hafnium at the coincidence-lattice interface between the (110) face of Mo and the (001) face of TiN, most stable site, solute coverage 1 atom per 0.84 nm², 12:10 coincidence cell, 26.2° rotation, TiN strained -1.9% and -4.1% | r2SCAN (remark: an idealized interface, with no sites tried inside the TiN) | d_min(Hf-N) at the Hf solute 2.24 Å | d_min(Hf-Mo) at the Hf solute 2.64 Å | d_min(Hf-Ti) at the Hf solute 2.89 Å | Bader charge of solute Hf 1.26 e | atomic volume of the Hf solute (Voronoi) 17.8 Å³